Formula	Space group	Functional	Incompressibility [GPa]
D019 Ti₃In	No. 194	r²SCAN	116
Nb₅Pd₄As₄	No. 87	r²SCAN	181